Calculated properties

formula	space group	system	method	Seebeck coefficient S at T = 600 K and doping concentration 1e+18 cm⁻³ [μV K⁻¹]	Seebeck coefficient S at T = 600 K and doping concentration 1e+19 cm⁻³ [μV K⁻¹]	Seebeck coefficient S at T = 600 K and doping concentration 1e+20 cm⁻³ [μV K⁻¹]
CaCuSF	No. 129	mobile electrons	r2SCAN + SOC	-466	-271	-107